Computed values

Compound; Symmetry; Case; Theory; Remark; Result
MgPt2Al; I4/mmm, #139; -; DFT-PBEsol; -; calculated bandgap 0.00 eV
9R-BaGeO3; -; -; GW (G0W0 from r2SCAN); -; calculated bandgap 4.11 eV
Ti2CrRh2CoAl2; P-4m2, #115; substitutional Pt on the Rh site (Pt_Rh) (site 1 of 2), 1/8 substitution; mBEEF; doubtful: the average over energy may be far from the value at the Fermi level itself, and can even change the other way; spin polarisation in the vicinity of the Fermi level -34.01 %
CaMg3O4; Pmmm, #47; neutral O self-interstitial (O_i), 32-site supercell; DFT-PBEsol; -; "calculated max. energy gap near E_F 4.268 eV; calculated occupied-unoccupied gap 4.268 eV"